First-principles data

crystal; system; theory; remark; In 1s BE shift (initial state only) vs. mean In BE of the defect-free film [eV]; initial-state contribution to the In 1s binding energy shift, referenced to the same atom with no defect present [eV]
a-InGaZnO₄; "In atom (bonded to 6 O; 3.43 Å from the defect) at interstitial H (charge -1; as H on metal; nearest metals Ga at 1.8 Å, In at 2.0 Å, Zn at 2.3 Å, Ga at 2.9 Å and In at 3.2 Å)"; r²SCAN; "not checked against measurements; a learned potential made the glass; usually not the lowest form at this charge; includes a lasting rearrangement of the glass; without the cell's charged background, about 0.2 eV higher per unit of positive charge; with the core hole its sign may differ"; -0.06; -0.09